First-principles data

- tetragonal RuCo2NiAl4 (space group P4/mmm, No. 123): PBEsol lattice parameter along the a axis 5.729 Å, unit-cell parameter c 2.908 Å, mass density 6.706 g/cm3, avg. NN distance rNN 2.490 Å, shortest Al–X distance (X in the first shell) 2.486 Å, longest Al–neighbour distance in the first coordination sphere 2.501 Å
- tetragonal Pt5PbP (space group P4/mmm, No. 123), +2.4% (110) biaxial strain: r2SCAN lattice parameter along the a axis 3.995 Å, unit-cell parameter c 7.464 Å, mass density 16.93 g/cm3, avg. NN distance rNN 2.541 Å, shortest P–X distance (X in the first shell) 2.449 Å, longest P–neighbour distance in the first coordination sphere 2.449 Å